Simulation summary

the transition state of the gas-phase protolysis AlH(CH3)Cl + H2 → AlH2Cl + CH4, singlet path | ωB97X-D3(BJ) | Al-C distance (breaking bond) 2.10 Å | Al-C Mayer bond order (breaking bond) 0.69 | H-H distance (breaking bond) 1.07 Å | H-H Mayer bond order (breaking bond) 0.38 | Al-H distance (forming bond) 1.74 Å | Al-H Mayer bond order (forming bond) 0.49
reaction of Al(C2H5)2(OH) with H2O to form Al(C2H5)(OH)2 and C2H6 in the gas phase | ωB97X-D3(BJ) | Al-C distance (reacting bond in the first reactant) 1.95 Å | Al-C Mayer bond order (reacting bond in the first reactant) 1.04 | Hirshfeld charge on the Al in the first reactant 0.60 e | H-O distance (reacting bond in the second reactant) 0.96 Å | H-O Mayer bond order (reacting bond in the second reactant) 1.00
the reactant complex of the gas-phase ligand exchange Ga(C2H5)(CH3)2 + Al(CH3)3 → Ga(CH3)3 + Al(C2H5)(CH3)2, singlet | ωB97X-D3(BJ) | Al-C distance (bond that the reaction forms) 3.68 Å | Al-C Mayer bond order (bond that the reaction forms) 0.00
metathesis reaction AlH(CH3)2 + GeH4 → AlH2(CH3) + GeH3CH3 in the gas phase | ωB97X-D3(BJ) | Al-C distance (reacting bond in the first reactant) 1.95 Å | Al-C Mayer bond order (reacting bond in the first reactant) 1.06 | Hirshfeld charge on the Al in the first reactant 0.55 e | Ge-H distance (reacting bond in the second reactant) 1.53 Å | Ge-H Mayer bond order (reacting bond in the second reactant) 0.96 | Hirshfeld charge on the Ge in the second reactant 0.24 e
the transition state of the gas-phase ligand exchange TiCpCl3 + AlCl3 → TiCl4 + AlCpCl2, singlet path | ωB97X-D3(BJ) | Al-C distance (forming bond) 2.15 Å | Al-C Mayer bond order (forming bond) 0.58
GaH(CH3)2 + AlH3 → GaH2(CH3) + AlH2(CH3) ligand-exchange transition state in the gas phase, step 2 of 2 on the singlet surface | ωB97X-D3(BJ) | Al-C distance (bond that the reaction forms) 1.97 Å | Al-C Mayer bond order (bond that the reaction forms) 1.00
reactant complex of the gas-phase ligand exchange Hf(N(CH3)2)3Cp + AlH3 → HfH(N(CH3)2)3 + AlH2Cp, in the singlet electronic state | ωB97X-D3(BJ) | Al-C distance (bond that the reaction forms) 3.43 Å | Al-C Mayer bond order (bond that the reaction forms) 0.00